{"formula": "a-InGaZnO4 (cooling rate 3 K/ps)", "case": "O atom (bonded to 2 Ga and 2 Zn; to 1 In, 1 Ga and 1 Zn without the defect; 2.33 Å from the defect) at interstitial H (charge -1; as a hydroxyl; nearest metals Ga at 2.4 Å, In at 2.6 Å, Ga at 2.7 Å, Ga at 2.9 Å and Zn at 3.1 Å)", "xc": "LAK on r2SCAN geometries", "remark": "such values missed their lab check; a learned potential made the glass; metals trap two of the electrons, and in HSE06 such forms are almost never as stable as charge +1; the sign means little, as η is near 1", "¹⁷O quadrupole coupling constant (C_Q) [MHz]": 1.84}